DFT results

r²SCAN+rVV10 run on a free-standing (112) film of 8 cation layers cut from tetragonal (P42/nmc) HfO2, indexed on a 3.6 × 3.6 × 5.2 Å cell, with 3 × (O added as a peroxide) on each face per 36 Å² cell (remark: not checked against measurements; it may have no barrier to the lower form; only metastable; the k-mesh can miss a band edge) finished: electron affinity measured from the bulk EC to the mean of the two surface vacuum levels = 3.52 eV
scalar-relativistic r²SCAN run on isolated neutral Ca–Xe atom pair, in the lowest electronic state located finished: energy of the highest occupied orbital at an internuclear distance of 0.6 Å = -4.20 eV, energy of the highest occupied orbital at an internuclear distance of 0.7 Å = -4.50 eV, energy of the highest occupied orbital at an internuclear distance of 0.8 Å = -5.11 eV, energy of the highest occupied orbital at an internuclear distance of 0.9 Å = -3.41 eV, energy of the highest occupied orbital at an internuclear distance of 1 Å = -2.34 eV, energy of the highest occupied orbital at an internuclear distance of 1.1 Å = -3.42 eV